r2SCAN+rVV10 gives an antiparallel bilayer of HfS2 on GaS midway between AbbA BaC and AbbA CbA stacking (sites lettered from the bottom, anions in capitals, strained to a common lattice) (remark: not checked against measurements) a total energy minus that of the AbbA BaC structure of 7.88 meV per unit cell, a van der Waals gap (distance between facing atomic planes) of 3.222 Å and an electrostatic potential jump from the vacuum below to the vacuum above of -36.3 mV.
DFT (LDA) predicts that an antiparallel bilayer of CdBr2 on InSe midway between AbbA BaC and AbbA CbA stacking (stacking written from the bottom layer up, anion sites capitalized, lattice mismatch fully accommodated by strain) (remark: not checked against measurements) has a total energy minus that of the AbbA BaC structure of 15.26 meV per unit cell, a van der Waals gap (distance between facing atomic planes) of 3.124 Å and an electrostatic potential jump from the vacuum below to the vacuum above of 76.1 mV.
r2SCAN+rVV10 predicts that an antiparallel bilayer of CdI2-type CaCl2 on InSe in AbbA AcB stacking (stacking written from the bottom layer up, anion sites capitalized, lattice mismatch fully accommodated by strain) (remark: not checked against measurements) has a total energy minus that of the AbbA BaC structure of 72.20 meV per unit cell, a van der Waals gap (distance between facing atomic planes) of 3.821 Å and an electrostatic potential jump from the vacuum below to the vacuum above of 49.4 mV.
DFT (LDA) gives an antiparallel bilayer of ZrSe2 on GaSe in AbbA AcB stacking (sites lettered from the bottom, anions in capitals, strained to a common lattice) (remark: not checked against measurements) a total energy minus that of the AbbA BaC structure of 50.61 meV per unit cell, a van der Waals gap (distance between facing atomic planes) of 3.608 Å and an electrostatic potential jump from the vacuum below to the vacuum above of -226.8 mV.